* interstitial H near the interface of amorphous Al2O3 on amorphous SiO2, 0.7 Å into the amorphous SiO2 from interface 1, bonded to 1 O at charge +1, bonded to 2 Al at charge -1: HISS (remark: one site in one model; shallow levels aren't counted; its depth differs with its charge) thermodynamically stable charge state with E_F at the valence band maximum of amorphous Al2O3 1 e, stable charge state at the CBM of amorphous Al2O3 -1 e